According to r²SCAN, interstitial H (charge -1; with two electrons trapped on metals) in amorphous gallium-zinc oxide (1:2 Ga:Zn) (remark: not checked against measurements; a learned potential made the glass; without the cell's charged background, about 0.2 eV higher per unit of positive charge; with the core hole its sign may differ; some sites may ionize in a larger cell; some sites include a lasting rearrangement of the glass; most sites are probably less stable than at charge +1) has an initial-state O 1s binding-energy shift (averaged over the O other than a hydroxyl's within 4 Å of the defect, relative to the same atoms without it, mean over 8 sites) of -0.15 eV, an initial-state O 1s binding-energy shift (averaged over the O other than a hydroxyl's within 4 Å of the defect, relative to the same atoms without it, lowest of 8 sites) of -0.30 eV and an initial-state O 1s binding-energy shift (averaged over the O other than a hydroxyl's within 4 Å of the defect, relative to the same atoms without it, highest of 8 sites) of -0.05 eV. At the HSE06 (partly with r²SCAN force constants) + T-matrix and Boltzmann transport level, the Mo interstitial in diamond cubic Si (with 1 × 10²⁰ cm⁻³ of charge-neutral defects) (remark: the same calculation in r2SCAN missed its lab check; from a small supercell, whose images affect the defect strongly) shows a lattice thermal conductivity at 300 K (free paths limited by boundaries to 20 nm) of 11.9 W/(m K), a lattice thermal conductivity at 300 K (free paths limited by boundaries to 100 nm) of 21.0 W/(m K) and a lattice thermal conductivity at 300 K (free paths limited by boundaries to 1000 nm) of 33.4 W/(m K). At the r²SCAN level, B-La co-doped wurtzite AlN with 8.33% B and 8.33% La on the cation sites (zero stress, one Al40B4La4N48 special quasirandom structure (SQS)) (remark: not checked against measurements) shows a lattice constant a of 3.171 Å and a lattice constant c of 4.986 Å. According to scalar-relativistic r²SCAN, a free pair of neutral beryllium and yttrium atoms (interaction energy as a fraction of the bare internuclear repulsion, lowest state identified) (remark: not checked against measurements) has a screening function (0.8 Å apart) of 0.0326, a screening function (0.9 Å apart) of 0.0239, a screening function (1 Å apart) of 0.0172, a screening function (1.1 Å apart) of 0.0123, a screening function (1.2 Å apart) of 0.00888 and a screening function (1.3 Å apart) of 0.00651. According to ωB97M-V/C-PCM//B3LYP-D4, wet-chemical Si-Si bond oxidation by aqueous peracetic acid in a Si(SiH3)2F-SiH3 cluster representing silicon (3 additional explicit water molecules, 1 M etchant, stepwise oxidation) (remark: this method missed its lab check) has a Gibbs energy of the reactant complex relative to the separated reactants (25 °C) of 28.8 kJ/mol, a Gibbs energy of the intermediate relative to the separated reactants (adduct, 25 °C) of 60.4 kJ/mol, a Gibbs energy of the second transition state relative to the separated reactants (Si-O forms, Si-Si breaks, O-O breaks and 2 H transfers, 25 °C) of 94.8 kJ/mol and a Gibbs energy of the product complex relative to the separated reactants (25 °C) of -498.2 kJ/mol. According to r²SCAN + transition-state theory with r²SCAN vibrations, zirconium silicide (ZrSi) (Cmcm, no. 63) (no deviation from stoichiometry) (remark: this method missed its lab check on diffusion in compounds; a lower path may exist) has a Arrhenius activation energy at 300 °C of the net-transport (not tracer) diffusivity of whole formula units (along b) of 6.78 eV, a log10 of the net-transport (not tracer) diffusivity of whole formula units in cm²/s at 100 °C (along b) of -90.1, a log10 of the net-transport (not tracer) diffusivity of whole formula units in cm²/s at 300 °C (along b) of -58.2, a log10 of the net-transport (not tracer) diffusivity of whole formula units in cm²/s at 400 °C (along b) of -49.4, a prefactor of the net-transport (not tracer) diffusivity of whole formula units (along b) of 20 cm²/s and an activation volume of the net-transport (not tracer) diffusivity of whole formula units (along b) of 2.05 atomic volumes. At the r²SCAN+rVV10 level, hydroxylated MgO(111), with 13.1 bridging OH per nm², after adsorbing 1.1 HF per nm² (0.92 nm² cell) (remark: a rebuilt layer, which a real surface needn't reach) shows a shift of the vacuum level from the unmodified surface (against the potential deep in the slab) of 0.46 eV. According to r²SCAN ΔSCF on HSE06 geometries, an O atom (bonded to 2 Si at 1.62 Å with an angle of 121°; 5.1 Å into the amorphous SiO2 from the interface) in a stack of SiO2 on Si(110) (remark: atoms' shifts narrowly missed their lab check; one small model of the interface) has a core-level O 1s binding-energy shift (relative to the mean line inside the amorphous SiO2) of -0.07 eV. According to ωB97X-D3(BJ), gaseous Zn(SiH3)2⁺ (doublet, cation of: bis(silyl)zinc) has a Hirshfeld charge on the Zn atom of 0.45 e, a Hirshfeld charge on each silyl ligand of 0.27 e, a Hirshfeld spin population on the Zn atom of 0.19 and a Hirshfeld spin population on each silyl ligand of 0.41. At the HSE level, the O-N pair (O(i)–N(C)) in 4H-SiC (most stable configuration of each charge state) (remark: not checked against measurements) shows a change in formation energy at a hydrostatic volume change of -1.5% (charge +1, Fermi level at the valence band top) of 150 meV, a change in formation energy at a hydrostatic volume change of +1.5% (charge +1, Fermi level at the valence band top) of -145 meV, a change in formation energy at -2% biaxial strain in the (001) plane (charge +1, Fermi level at the valence band top) of 663 meV, a change in formation energy at +2% biaxial strain in the (001) plane (charge +1, Fermi level at the valence band top) of -486 meV, a change in formation energy at -1% strain under uniaxial stress along [100] in the most favourable orientation (charge +1, Fermi level at the valence band top) of 38 meV and a change in formation energy at +1% strain under uniaxial stress along [100] in the most favourable orientation (charge +1, Fermi level at the valence band top) of -150 meV. According to rev-vdW-DF2//r²SCAN+rVV10, an inhibitor layer of bis(dimethylamino)dimethylsilane (bound by SiMe2(NMe2)2 → SiC4H12N* + C2H6N*) on bare W(110) slab (lateral cell area: 1.48 nm²) (remark: r2SCAN+rVV10 missed its lab check on layers' densities and losses) has a reaction energy per added molecule (from 0 to 0.7 per nm²) of -3.00 eV, a reaction energy per added molecule (from 0.7 to 1.3 per nm²) of -2.55 eV and a reaction energy per added molecule (from 1.3 to 2 per nm²) of 1.83 eV. According to HISS, N on O's site in amorphous In-Ga-Zn oxide (In:Ga:Zn = 2:3:1) (at an O site originally bonded to Ga at 1.86 Å, Ga at 2.06 Å, In at 2.20 Å, In at 2.23 Å) (remark: a learned potential made the glass; not checked against measurements, and a related check on crystals missed; a single hole may be bound too weakly; one site in one model) has a transition level below conduction band (+1/0) of 1.55 eV, a transition level below conduction band (0/-1) of 1.74 eV, a transition level above valence band (+1/0) of 2.23 eV and a transition level above valence band (0/-1) of 2.04 eV. At the ωB97M-V//ωB97X-D3(BJ) level, the gas-phase dissociation InCl3(NMe3)⁺ (in loosely held pieces) → InCl2(NMe3)⁺ + Cl (remark: not checked against measurements) shows a dissociation energy at 0 K of 1.87 eV. According to harmonic transition-state theory on optB88-vdW//rev-vdW-DF2, the reaction H2O* → OH* + H* on Rh(111) precovered with 11.9 O per nm² (1.01 nm² cell) (remark: the same calculation in rev-vdW-DF2 missed its lab check on clean surfaces' barriers) has a log10 of the forward rate constant in s⁻¹ (200 °C) of -2.4, a log10 of the forward rate constant in s⁻¹ (300 °C) of 0.2, a log10 of the forward rate constant in s⁻¹ (400 °C) of 2.1, a log10 of the backward rate constant in s⁻¹ (300 °C, per site at unit coverages) of 12.4 and a log10 of the reaction probability per collision from the gas (300 °C, if the layer doesn't block it) of -9.9. At the harmonic transition-state theory on r²SCAN+rVV10//rev-vdW-DF2 level, *MoOCl3 + *Al → *MoOCl2 + *AlCl on Mo(110) (remark: the same calculation in rev-vdW-DF2 missed its lab check on barriers; the saddle is mainly another motion than the bond's breaking; further bonds break past the saddle) shows a log10 of the forward rate constant in s⁻¹ (200 °C, per site at unit coverages) of 6.2, a log10 of the forward rate constant in s⁻¹ (300 °C, per site at unit coverages) of 7.4, a log10 of the forward rate constant in s⁻¹ (400 °C, per site at unit coverages) of 8.2 and a log10 of the backward rate constant in s⁻¹ (300 °C, per site at unit coverages) of 7.0. According to CCSD(T)//ωB97X-D3(BJ), the gas-phase dissociation SiMe(NCO) → Si(NCO) + CH3 (remark: not checked against measurements) has a bond dissociation energy at 0 K of 3.12 eV. At the ωB97M-V//ωB97X-D3(BJ) level, the separation of gas-phase P(OH) into neutral P and OH fragments (remark: not checked against measurements) shows a bond dissociation energy at 0 K of 3.82 eV. According to PBE0-D3(BJ)//ωB97X-D3(BJ), the gas-phase ion-pair formation e⁻ + SnH2Me → SnHMe⁺ (rearranged) + H⁻ + e⁻ (remark: not checked against measurements) has a thermochemical threshold energy at 0 K of 8.57 eV. At the r²SCAN+rVV10 level, an unsupported (001) nanosheet comprising 6 cationic layers of t-ZrO2 (P42/nmc) (indexed using lattice parameters 3.6, 3.6 and 5.2 Å, applied biaxial strain of -3%, nothing adsorbed) (remark: not checked against measurements; the k-mesh can miss a band edge) shows an electron affinity (from the bulk band edge, mean of both faces) of 3.35 eV. At the PBE0-D3(BJ)//ωB97X-D3(BJ) level, the gas-phase dissociative electron attachment e⁻ + RuCpH(CO)2 → RuH(CO)2⁻ + Cp (remark: not checked against measurements) shows a thermochemical threshold energy at 0 K of 2.81 eV. At the DD-r²SCAN level, Hf incorporated on the Si sublattice in β-Si3N4 (spin-polarized, total moment 0 μB at charge state 0 and 1 μB at charge state -1) shows a mass-weighted displacement ΔQ between the charge states (0/-1) of 2.46 amu^½ Å and a largest displacement of an atom between the charge states (0/-1) of 0.15 Å. According to r²SCAN+rVV10, the band of the skeletal bend at Hf bonded to five O (mixed with the Hf-O stretch of O bonded to C and two Hf; the lower in wavenumber of 2 such; 2 modes per cell) at the reacting site after the step O-H* + Hf(OMe)4 → O-Hf(OMe)3* + MeOH on hydroxylated monoclinic HfO2(-111), with 2.3 terminal OH and 2.3 bridging OH per nm² (1.3 nm² cell) (remark: such values missed their lab check in r2SCAN+rVV10; the product may have lower forms; less sure, as it couples to atoms that were held) has a harmonic wavenumber (intensity-weighted mean) of 342 cm-1 and a harmonic wavenumber with D in place of H of 328 cm-1. According to HSE, a Ga vacancy near the interface of Al2O3 on GaN(0001) (4.2 Å into GaN from interface 2, N-polarity (000-1) face of GaN touching Al2O3, 4 bonds to N) (remark: one site in one model; a metastable level; the defect moves or rebonds away from this site; includes a wider rearrangement of the stack; not converged with the cell's size; this method missed its lab check; includes rebonding) has a vertical level above valence band of GaN (charge +3 to +2) of 2.41 eV, a relaxation energy after the vertical transition (charge +3 to +2) of 1.13 eV, a vertical level above valence band of GaN (charge +2 to +3) of 0.19 eV, a relaxation energy after the vertical transition (charge +2 to +3) of 1.09 eV and a mass-weighted displacement ΔQ between the charge states (+3/+2) of 4.3 amu^½ Å. According to LAK + Landauer transport, substitutional Cl on the Al site at the Σ7(321)[-111] symmetric tilt grain boundary in CsCl-type NiAl (1.09 solute atoms per nm²) (remark: the same calculation in r2SCAN missed its lab check on pure metals' clean boundaries; may not be converged) has a specific resistance added to the clean boundary's of 0.133 fΩ m², a specific resistance of 0.924 fΩ m², a mean electron reflection probability of 49.1 % and a Landauer conductance per area of 0.5312 ×10¹⁵ S/m². At the detailed balance with unit sticking on rev-vdW-DF2 level, Al(CH3)2I adsorbed on Al-terminated Al3Ti(110) (remark: this method missed its lab check on binding energies; an adsorbate has partly split; some starts fell apart, so it may be short-lived) shows a log10 of the desorption rate constant in s⁻¹ (200 °C) of 4.3, a log10 of the desorption rate constant in s⁻¹ (300 °C) of 6.6 and a log10 of the desorption rate constant in s⁻¹ (400 °C) of 8.2. At the r²SCAN level, the (100) face of intermetallic FeAl (Pm-3m, no. 221) (top Al atom on the Al termination, 17.0 Å thick (1×1) slab with opposite Fe and Al terminations, cut between layers 1.42 Å apart and relaxed) (remark: a lower, probably false magnetic state was set aside) shows an outward displacement from the bulk site of -0.16 Å, a lateral displacement from the bulk site of 0.00 Å, a Bader charge of 1.53 e and a shortest Al-Fe distance of 2.345 Å. According to r²SCAN on r²SCAN+rVV10 geometries, an Al atom (bonded to O and 2 C, and to 3 O of the surface) of intact adsorbed AlMe2(OiPr) on clean (0001)-oriented α-Al2O3 surface (coverage 0.73 × 10¹⁴ cm⁻²) (remark: at best metastable, as a reacted form is lower) has a Bader charge of Al (ground state) of 2.47 e, a Bader charge of Al (with the core hole, counting its charge) of 2.70 e and an adsorbate's gain of Bader electrons with the core hole (which overstates the charge transfer) of 0.30. At the transition-state theory on optB88-vdW//r²SCAN+rVV10 level, the reaction Si-H* + BuSH → Si-SBu* + H2 (BuSH = butanethiol) on Si0.5Ge0.5(100)-(2×1), with one H on each dimer atom (1.22 nm² cell, gas at 10 Pa) (remark: r2SCAN+rVV10 missed its lab check on sticking probabilities; one random arrangement of the alloy) shows a log10 of the net rate per site in s⁻¹, ignoring competing reactions (150 °C) of -12.6, a log10 of the net rate per site in s⁻¹, ignoring competing reactions (250 °C) of -10.3, a log10 of the net rate per site in s⁻¹, ignoring competing reactions (350 °C) of -8.7 and a log10 of the net rate per site in s⁻¹, ignoring competing reactions (450 °C) of -7.6. According to rev-vdW-DF2, the sublimation Al2(OSiMe3)2Cl4(s) → Al2(OSiMe3)2Cl4(g) (molecular crystal, space group P21/c, 2 formula units per primitive cell) (remark: this method missed its lab check on differences between like compounds) has a change in zero-point energy on sublimation of -3.6 kJ/mol. At the DD-PBE0 on HSE06 geometries level, a missing Sn atom in cassiterite (SnO2) (charge -1, spin 1/2, about C1 symmetry, nucleus: O with 1 O at 1.31 Å and 2 Sn at 2.25 to 2.26 Å, 1.31 Å from the atom with the most spin) (remark: the state is in doubt) shows an isotropic ¹⁷O hyperfine coupling a of -39.0 MHz, an axial ¹⁷O hyperfine coupling b (A∥ = a + 2b) of -61.8 MHz, a quadrupole coupling eQVzz/h of ¹⁷O of -13.7 MHz and a net spin on the atom (in its Voronoi cell) of 0.342 electrons. At the rev-vdW-DF2//r²SCAN+rVV10 level, the removal of one surface atom as MoCl5(g) on monolayer MoS2, after replacing 8.6 S per nm² by Cl (1.40 nm² cell) (remark: not checked against measurements; a rebuilt layer, which a real surface needn't reach; an upper bound) shows a removal energy (at the easiest site found, with any ligands taken from the surface) of 8.51 eV. At the r²SCAN level, an O atom (bonded to 3 In and 1 Zn; 2.56 Å from the defect) at interstitial H (charge +1; as a hydroxyl; nearest metals Ga at 2.4 Å, In at 2.6 Å, In at 2.7 Å, In at 2.8 Å and In at 3.1 Å) in a-In–Ga–Zn–O with cation ratio In:Ga:Zn = 2:1:3 (remark: not checked against measurements; a learned potential made the glass; without the cell's charged background, about 0.2 eV higher per unit of positive charge; with the core hole its sign may differ) shows an initial-state O 1s binding-energy shift (relative to its element's mean in the defect-free film) of 0.43 eV and an initial-state O 1s binding-energy shift (relative to the same atom without the defect) of 0.04 eV.